Calculated properties

| formula | space group | theory | quadrupole coupling size (Ga) [MHz] | highest NQR line (Ga) [MHz] |
|---|---|---|---|---|
| GaZn2Y3 | P4/mmm, No. 123 | DFT-r2SCAN | 12.4 | 6.21 |